wurtzite mercury(II) sulfide, on the lattice of CdS by WC -> calculated E_g 0.00 eV; vs lab value: unstrained HgS (P3121): band gap 2.1 eV (red form)
TaReS2Te2 in P-6m2 by PBE+D3(BJ) -> volume 20.0 A^3/atom